Simulation summary

crystal; system; method; mean length of its Mo-S bonds to the surface (before the kick) [Å]; mean length of its Mo-Cl bonds to the surface (before the kick) [Å]; Bader charge of the kicked Mo (before the kick) [e]; mean Bader charge of the Cl bonded to it (before the kick) [e]; mean Bader charge of the S bonded to it (before the kick) [e]
monolayer of MoS2, then modified (S replaced by Cl: 2.9 per nm²); recoil ejection of Mo from the surface, kick along the outward normal to the Mo atom, which has 4 Mo-S and 2 Mo-Cl bonds to the surface and lies 1.90 Å below the highest atom, 1.40 nm² cell at 0 K; r²SCAN; 2.38; 2.62; 1.08; -0.52; -0.57